Computed values

crystal; case; method; remark; result
amorphous phase of GeSe2; reaction Ge-Se + H2S → Ge-SH + H-Se of one molecule with one Ge-Se bond, at one 2.39 Å bond picked as typical, with the attacked Ge bonded to 4 Se, and the leaving Se to 1 Se and 1 Ge at an angle of 102° to the bond, before the molecule comes; r2SCAN+rVV10; a learned potential made the glass; "q_Bader(attacked Ge) 0.96 e; Bader charge q(Se) of the leaving atom -0.22 e"
amorphous GeO2; reaction Ge-O + NH3 → Ge-NH2 + H-O of one molecule with one Ge-O bond, at one 1.77 Å bond picked for a low transition state, with the attacked Ge bonded to 4 O, and the leaving O to 2 Ge at an angle of 114° to the bond, with the molecule beside it, before it reacts; r2SCAN+rVV10; a learned potential made the glass; "q_Bader(attacked Ge) 2.50 e; Bader charge q(O) of the leaving atom -1.21 e; Bader charge of the nitrogen from the molecule -1.33 e; Bader charge on the transferred H atom 0.48 e"
amorphous phase of GeSe; reaction Ge-Se + NH3 → Ge-NH2 + H-Se of one molecule with one Ge-Se bond, at one 2.5 Å bond picked for a low transition state, with the attacked Ge bonded to 2 Se, and the leaving Se to 2 Ge at an angle of 93° to the bond, at the transition state; r2SCAN+rVV10; "a learned potential made the glass; the attacked bond doesn't fully break"; "q_Bader(attacked Ge) 0.88 e; Bader charge q(Se) of the leaving atom -0.36 e; Bader charge of the nitrogen from the molecule -1.36 e; Bader charge on the transferred H atom 0.13 e"